DFT results

crystal, space group, system, functional, result
La3SnN, Pm-3m, -, r2SCAN+rVV10, density 6.92 g/cm³; energy relative to the most stable decomposition products -45 meV per atom; atomisation energy per atom 5.38 eV atom⁻¹; DOS(E_F) 0.62 per eV per atom
Mn₅FeCo₆, "Cmmm, No. 65", -, r²SCAN, density 8.26 g/cm³; energy relative to the most stable decomposition products 60 meV per atom; atomisation energy per atom 4.24 eV atom⁻¹; DOS(E_F) 0.71 per eV per atom
Pt₃Cd₇, "Imm2, No. 44", -, r²SCAN, density 10.29 g/cm³; energy relative to the most stable decomposition products 49 meV per atom; atomisation energy per atom 2.75 eV atom⁻¹; DOS(E_F) 0.26 per eV per atom
Fe₅Co₆Al, "Immm, No. 71", -, r²SCAN, density 7.99 g/cm³; energy relative to the most stable decomposition products 1 meV per atom; atomisation energy per atom 4.88 eV atom⁻¹; DOS(E_F) 0.19 per eV per atom
Ti₂Cd₂B₃, "R-3m, No. 166", -, r2SCAN+rVV10, density 6.73 g/cm³; energy relative to the most stable decomposition products 3 meV per atom; atomisation energy per atom 5.23 eV atom⁻¹; DOS(E_F) 0.20 per eV per atom
La₂Ni₂Ir, "C2/m, No. 12", -, r²SCAN, density 9.41 g/cm³; atomisation energy per atom 5.13 eV atom⁻¹; DOS(E_F) 0.533 per eV per atom
BiTa₃Nb₁₅Sb₁₀HTe₃₁, "Cm, No. 8", spin-unpolarized, r2SCAN+rVV10, density 8.41 g/cm³; atomisation energy per atom 4.32 eV atom⁻¹
PdSn₂, "Cmce, No. 64", -, r²SCAN, density 8.72 g/cm³; energy relative to the most stable decomposition products 7 meV per atom; atomisation energy per atom 3.87 eV atom⁻¹; DOS(E_F) 0.34 per eV per atom
W₃₅C₃₇H, "P3m1, No. 156", spin-unpolarized, r²SCAN, density 15.24 g/cm³; atomisation energy per atom 7.78 eV atom⁻¹; DOS(E_F) 0.151 per eV per atom
Li₂MgTi₃O₈, "P4₃32, No. 212", -, r²SCAN, density 3.50 g/cm³; energy relative to the most stable decomposition products 14 meV per atom; atomisation energy per atom 6.06 eV atom⁻¹
Mg2Ni9O13, Cm, -, r²SCAN, density 5.97 g/cm³; energy relative to the most stable decomposition products 74 meV per atom; atomisation energy per atom 4.81 eV atom⁻¹; DOS(E_F) 0.17 per eV per atom
BaSrSc2Zn6, R3m, -, r2SCAN+rVV10, density 4.89 g/cm³; atomisation energy per atom 2.60 eV atom⁻¹
Ca3Ru2O7, Cmc21, -, r²SCAN, density 4.97 g/cm³; energy relative to the most stable decomposition products 7 meV per atom; atomisation energy per atom 5.49 eV atom⁻¹; DOS(E_F) 0.30 per eV per atom
Rb₂PdS, "Cmcm, No. 63", -, r²SCAN, density 4.66 g/cm³; energy relative to the most stable decomposition products 67 meV per atom; atomisation energy per atom 2.97 eV atom⁻¹
Mn₄NiSn₄, "P4/mcc, No. 124", -, r²SCAN, density 6.66 g/cm³; atomisation energy per atom 3.38 eV atom⁻¹; DOS(E_F) 0.305 per eV per atom
RuIrGa₂, "P4/mmm, No. 123", -, r²SCAN, density 13.20 g/cm³; energy relative to the most stable decomposition products 17 meV per atom; atomisation energy per atom 5.20 eV atom⁻¹; DOS(E_F) 0.26 per eV per atom